Simulation summary

- Ru monomer on a monolayer of Ag strained pseudomorphically to Pt(111): RPBE (remark: the same calculation in r2SCAN+rVV10 missed its lab check on metal adatoms; the added element's arrangement is assumed) adsorption energy from the free atom (negative if bound) -2.122 eV
- NiAl (Pm-3m), Ag migration by the vacancy mechanism, on Ni's site, paired with a vacancy of Ni, rich limits set by the pure elements or spontaneous vacancies, ignoring other compounds: RPBE on r²SCAN geometries (remark: the same calculation in r2SCAN missed its lab check; an upper bound; diffusion in real samples may be far faster) activation energy of diffusion with equilibrium vacancies (Ni-rich) 3.36 eV, activation energy of diffusion with equilibrium vacancies (Al-rich) 2.32 eV
- O vacancy near the interface of a HfO2 and SiO2 bilayer on Si(110), HfO2 outermost, in a-HfO2, 1.5 Å from interface 2, the first SiO2–HfO2 interface, 3-fold Hf-coordinated site: r²SCAN (remark: one site in one model; shallow levels aren't counted) stable charge with the Fermi level at the VBM of Si 1 e, stable charge with the Fermi level at the CBM of Si 0.00 e
- reactant complex of the gas-phase reaction Si(CH3)3(N(CH3)2) + C6H5OH → Si(CH3)3(OC6H5) + HN(CH3)2, singlet; second reactant: a molecular model of a phenolic hydroxyl; surface modeled: an oxidised carbon mask, or a resist: ωB97X-D3(BJ) Si-N distance (bond that the reaction breaks) 1.77 Å, Si-N Mayer bond order (bond that the reaction breaks) 0.94, H-O distance (bond that the reaction breaks) 0.99 Å, H-O Mayer bond order (bond that the reaction breaks) 0.91, Si-O distance (bond that the reaction forms) 3.52 Å, Si-O Mayer bond order (bond that the reaction forms) 0.03
- amorphous InGaZnO_x (In/Ga/Zn molar ratio 3/1/1), O atom (bonded to 3 In at 2.10 to 2.14 Å) (the higher in coupling of 2 such), quenched sample no. 3, free of defects: HSE06 on r²SCAN geometries (remark: such values missed their lab check; a learned potential made the glass) quadrupole coupling C_Q of ¹⁷O 5.30 MHz
- solid Ga(C7H9O2)3 (C7H9O2 has SMILES CC(=O)C1=C([O-])CCC1), molecular solid in P21/c, primitive cell of 4 formula units, assumed to pack like the corresponding aluminum compound: r²SCAN-D4//rev-vdW-DF2 (remark: the same calculation in rev-vdW-DF2 missed its lab check on differences between like compounds) static sublimation energy (no vibrations) 175.0 kJ/mol, sublimation enthalpy at 298 K (estimated as the static energy minus 2RT) 170.1 kJ/mol, D4 dispersion part of the static sublimation energy 106.9 kJ/mol
- atomic H adsorbed on Ir(111) precovered with 2.5 (MeCp) per nm², 1.61 nm² cell: rev-vdW-DF2 (remark: this method missed its lab check on clean surfaces; the clean surface's cell may differ in width) change in adsorption energy from the clean surface (positive if weaker) 0.06 eV
- Al3Sc (Pm-3m), Co_Sc, rich conditions defined by equilibrium with the elemental solids or by vacancy formation energies falling to zero, other intermetallic or compound phases disregarded: RPBE on r²SCAN geometries (remark: not checked against measurements) solution energy (Al-rich, Co from bulk Co) 0.25 eV, solution energy (Sc-rich, Co from bulk Co) 1.99 eV
- Rh, migration of the Nb_Rh–Vac_Rh pair, path: the lowest for long-range travel: r²SCAN migration barrier 1.90 eV
- clean W(110) surface, S atom (bonded to 3 W of the surface) of reacted thiophene (split into C4H4 (on W) and S (on W)), θ = 0.88 nm⁻²: PBEsol ΔSCF on r²SCAN+rVV10 geometries (remark: its lab check passed, but had no case like this; other products may be lower) core-level S 2p3/2 binding energy (from the Fermi level, calibrated to one measured line) 161.79 eV
- the reactant complex of the gas-phase reaction MoOCl4 + Si(OH)(OSiH3)3 → MoO(OSi(OSiH3)3)Cl3 + HCl, singlet; second reactant: a molecular model of a lone silanol; surface modeled: silica: ωB97M-V//ωB97X-D3(BJ) (remark: not checked against measurements) enthalpy at 298 K relative to the separated reactants -71.2 kJ/mol
- dried amorphous SiO2, with strained, exposed Si and 1.4 free OH per nm², S atom (in C2H5S; bonded to C, and to Si of the surface; accepting an H bond from O) of reacted EtSH (split into C2H5S (on Si) and H (on O)), coverage 0.69 per nm²: PBEsol ΔSCF on r²SCAN+rVV10 geometries (remark: its lab check passed, but had no case like this; one small patch, and a learned potential made the glass; the surface is metastable, as it has a lower form; other products may be lower) core-level S 2p3/2 binding energy (from the vacuum level of the adsorbate-free surface, calibrated to one measured line) 168.32 eV
- ZrB2 (P6/mmm), Ru on Zr's site: r²SCAN (remark: not checked against measurements; may not be converged with the cell's size) solution energy (against bulk Ru and bulk Zr) 4.62 eV
- aqueous [Ga(CH3N5)(OH)(H2O)4]²⁺ ion, octahedral, singlet, ligand bound by 1 ring N, protonated at ring N; ligand, in any protonation state: 5-aminotetrazolate: B3LYP-D4/C-PCM with no outer waters bond length from Ga to the ligand's ring N 2.036 Å, bond length from Ga to hydroxide 1.860 Å, shortest bond length from Ga to water 2.048 Å, longest bond length from Ga to water 2.063 Å
- a free-standing (111) film of 5 cation layers cut from polar orthorhombic (Pca21) HfO2, polar axis c, at +3% biaxial strain, with 1 × (OH⁻ added on the positive face and H⁺ added on the negative face) per 48 Å² cell: r²SCAN+rVV10 (remark: the same calculation in HSE06 missed its lab check; sensitive to the arrangement of H; the k-mesh can miss a band edge) ionisation energy (from the bulk band edge, polarization's positive face) 7.11 eV, ionisation energy (from the bulk band edge, polarization's negative face) 6.23 eV
- gaseous SiH3(OCH2CF3), name: (2,2,2-trifluoroethoxy)silane: r²SCAN-D4//ωB97X-D3(BJ) (remark: not checked against measurements) vertical ionization energy 10.57 eV, adiabatic ionization energy (the cation is in loosely held pieces) 10.24 eV
- amorphous In-Ga-O with In:Ga = 1:2, O atom (neighbours Ga at 1.90 Å (which has 4 O), Ga at 2.06 Å (5 O), Ga at 2.09 Å (5 O), In at 2.32 Å (6 O); 2.08 Å from the defect) at an O vacancy holding one H (charge +1; as H on metal; the missing O was bonded to 1 In and 3 Ga; nearest metals Ga at 2.1 Å, Ga at 2.1 Å, In at 2.2 Å, Ga at 2.4 Å and Ga at 3.2 Å): HSE06 on r²SCAN geometries (remark: such values missed their lab check; a learned potential made the glass) quadrupole coupling C_Q of ¹⁷O 3.30 MHz, field-gradient asymmetry η 0.30
- Si, Zn_Si-Cu_i, charge 0, spin 1/2, about Cs symmetry, nucleus: Zn with 4 Si at 2.27 to 2.55 Å and 1 Cu at 2.32 Å, part of the defect, 2.55 Å from the atom with the most spin: HSE06 (remark: the sign means little, as η is near 1) quadrupole coupling eQVzz/h of ⁶⁷Zn -36.7 MHz, field-gradient asymmetry η 0.91
- tetragonal (P42/nmc) Hf0.5Zr0.5O2 with Ga on 6.25% of the cation sites and compensating vacancies on 1.56% of the O sites, clamped to the polar phase's (001) plane at -2% biaxial strain, in its own lowest orientation, one quasi-random Hf15Zr15Ga2O63 cell: HSE06 on r²SCAN+rVV10 geometries (remark: not checked against measurements; the tetragonal cell is distorted, and is tetragonal only on average) highest filled level relative to the polar Pca21 film's (aligned at the anions) -0.16 eV, lowest empty level relative to the polar Pca21 film's (aligned at the anions) 0.31 eV
- gas-phase dissociation NiCp2 → NiCp + Cp: B2GP-PLYP-D3(BJ)//ωB97X-D3(BJ) (remark: not checked against measurements) bond dissociation energy at 0 K 3.01 eV
- calcium- and germanium-codoped wurtzite AlN, with 12.5% and 12.5% of cation sites occupied, respectively, relaxed lattice parameters and positions (zero stress), one Al36Ca6Ge6N48 SQS, no configurational averaging: r²SCAN+rVV10 effective coordination number of N 3.6, mean bond length of N 1.901 Å
- Mo native oxide, modeled as a-MoO3 with 4.1 OH/nm², MoO2Cl2 adsorbed on a full inhibitor layer of 3-hexyne (bound by hexyne + H* → C6H11*; 2.7 per nm²), less one molecule per cell,, surface cell area 1.46 nm²: r²SCAN+rVV10 (remark: one patch of a glass that a learned potential made) shortest distance from the molecule's Mo to the surface's O 2.16 Å, height of the precursor's Mo above the undisturbed layer's top heavy atom 0.4 Å, net Bader charge of the adsorbed molecule -0.08 e
- amorphous InGaZnO_x (In/Ga/Zn molar ratio 2/2/1), Ga atom (bonded to 5 O at 1.88 to 2.08 Å), quenched sample no. 6, free of defects: r²SCAN (remark: such values missed their lab check; a learned potential made the glass) quadrupole coupling C_Q of ⁷¹Ga 13.7 MHz, field-gradient asymmetry η 0.71
- am-Ga2O3, O atom (bonded to 3 Ga at 1.88 to 1.93 Å), quenched sample no. 3, free of defects: LAK on r²SCAN geometries (remark: such values missed their lab check; a learned potential made the glass) quadrupole coupling C_Q of ¹⁷O 5.07 MHz
- clean Mo(110) surface, MoCl5 adsorbed on a full inhibitor layer of pinacolborane (bound by HBpin → BC6H12O2* + ½ H2; 2.6 per nm²), surface cell area 1.54 nm²: r²SCAN+rVV10 (remark: the adsorbed precursor is ionized, so this holds only at about one per cell) shortest distance from the molecule's Cl to an inhibitor's H 2.59 Å, height of the precursor's Mo above the undisturbed layer's top heavy atom 2.8 Å, net Bader charge of the adsorbed molecule -0.88 e
- ordered Hf0.5Zr0.5O2 (Cmmm), Bi_Hf: DD-RSH-CAM (remark: this method missed its lab check) highest stable charge 1 e, lowest stable charge -1 e
- amorphous In-Ga-Zn oxide (In:Ga:Zn = 1:1:2), O atom (bonded to 1 Ga and 3 Zn; 3.00 Å from the defect) at an O vacancy holding one H (charge -1; as H on metal; the missing O was bonded to 1 In, 1 Ga and 2 Zn; nearest metals In at 1.7 Å, In at 2.1 Å, Zn at 2.2 Å, Ga at 2.7 Å and Zn at 3.2 Å): HSE06 on r²SCAN geometries (remark: such values missed their lab check; a learned potential made the glass; metals trap two of the electrons, and in HSE06 such forms are almost never as stable as charge +1; includes a lasting rearrangement of the glass) quadrupole coupling C_Q of ¹⁷O 2.07 MHz
- two-atom system of uncharged Mo and Au in free space, lowest-energy electronic solution found, vs. two non-interacting atoms: scalar-relativistic ωB97M-V (remark: not checked against measurements) interaction energy (0.35 Å apart) 11052.3 eV, interaction energy (0.4 Å apart) 7594.8 eV, interaction energy (0.45 Å apart) 5291.6 eV, interaction energy (0.5 Å apart) 3761.6 eV, interaction energy (0.6 Å apart) 2051.4 eV, interaction energy (0.7 Å apart) 1191.1 eV
- RuAl (Pm-3m), self-supporting film (orientation (110), thickness 0.84 nm), thickness 4 ML, temperature 300 K, current direction [1-10]: r²SCAN (remark: not checked against measurements; magnetic here, unlike the bulk, perhaps spuriously; functionals differ widely on its moments) ballistic conductance per width 9.05 G₀/nm, ballistic conductance per cross-sectional area 0.831 ×10¹⁵ S/m², ratio to the bulk's ballistic conductance per area 0.611, ratio to the bulk's conductivity (at the same constant relaxation time) 0.505, share of the ballistic conductance in the majority spin channel 44 %
- gaseous Sn2F4, from the crystal with space group C2/c, 4 formula units per primitive cell: rev-vdW-DF2 dipole moment 0.00 D, lowest harmonic wavenumber 26 cm-1, mean Sn-F bond length 2.089 Å
- amorphous SiOCN containing 11 atomic percent hydrogen (modeled as Si40O40N18C10H14), reaction Si-O + NH3 → Si-NH2 + H-O of one molecule with one Si-O bond, at one 1.68 Å bond picked for a low transition state, with the attacked Si bonded to 2 O, 1 N and 1 C, and the leaving O to 2 Si at an angle of 153° to the bond: r²SCAN+rVV10 (remark: this method missed its lab check on reaction energies; the glass is a bond-switching model) free energy of reaction (each gas at 1 bar, 25 °C) 0.20 eV, free energy of reaction (each gas at 1 bar, 400 °C) 0.78 eV, free energy of reaction (each gas at 1 bar, 900 °C) 1.50 eV
- an isolated pair of neutral Zn and Mo atoms, lowest electronic state found, head-on collision, by centre-of-mass energy: scalar-relativistic PBE0 (remark: not checked against measurements) distance of closest approach (at 1 eV) 2.142 Å, distance of closest approach (at 3 eV) 1.937 Å, distance of closest approach (at 10 eV) 1.640 Å, distance of closest approach (at 30 eV) 1.354 Å, distance of closest approach (at 100 eV) 1.066 Å, distance of closest approach (at 300 eV) 0.825 Å